First-principles data

Task: estimate the r²SCAN with HSE06 band edges result for interstitial Mo in wurtzite GaN (space group P63mc) (remark: a lower state may be missing; an unsure finite-size correction; such peaks were too low in GaN).
Answer: Eem (radiative e⁻ capture, initial charge +3) 1.08 eV